Simulation summary

DFT-HSE06 predicts that a (110) slab of Ca3Pd2Ag (P4/mmm, tetragonal) (10.0-Å-thick slab) (remark: doubtful: it includes the strain energy of another functional's geometry) has a γ_surf of 0.64 J m-2.
DFT-HSE06 predicts that a (10-10) slab of HfAgZn (P-62m, hexagonal) (13.4-Å-thick slab) (remark: doubtful: it includes the strain energy of another functional's geometry) has a γ_surf of 1.62 J m-2.
MACE-MPA-0 (machine-learned potential) predicts that a (100) slab of FeNi4Al (C2/m, monoclinic) (3.8-Å-thick slab) has a γ_surf of 2.35 J m-2.
DFT-PBEsol predicts that the (10-11) surface of Co5Ge3 (P63/mcm) (9.3 Å film) has a γ_surf of 1.91 J m-2.
DFT-HSE06 gives a (101) slab of Ti3RhPt2 (P4/mmm, tetragonal) (10.9-Å-thick slab) (remark: doubtful: it includes the strain energy of another functional's geometry) a γ_surf of 2.13 J m-2.
DFT-r2SCAN predicts that a (100) slab of Mn3Ga2Al2 (C2/m, monoclinic) (4.0-Å-thick slab) has a γ_surf of 1.48 J m-2.
DFT-r2SCAN predicts that a (101) slab of Nb5Te4 (I4/m, tetragonal) (13.7-Å-thick slab) has a γ_surf of 1.00 J m-2.
DFT-PBEsol gives a (101) slab of La2PdO2 (I4/mmm, tetragonal) (11.3-Å-thick slab) a γ_surf of 0.59 J m-2.